Calculated properties

methylated a-SiO2 representing SiOCH, with surface densities of 2.8 nm⁻² for Si-CH3 and 1.4 nm⁻² for OH, reaction O-H* + TiBr4 → O-TiBr3* + HBr, cell footprint 1.45 nm², gas pressure set to 10 Pa by transition-state theory on HSE06-D3(BJ)//r2SCAN+rVV10 (remark: r2SCAN+rVV10 missed its lab check on sticking probabilities; one patch of a glass that a learned potential made; the slab may have a lower form) => base-10 logarithm of the per-site net rate in s⁻¹ at 150 °C, assuming no competing reactions 2.4, base-10 logarithm of the per-site net rate in s⁻¹ at 250 °C, assuming no competing reactions 1.8, base-10 logarithm of the per-site net rate in s⁻¹ at 350 °C, assuming no competing reactions 1.4, base-10 logarithm of the per-site net rate in s⁻¹ at 450 °C, assuming no competing reactions 1.1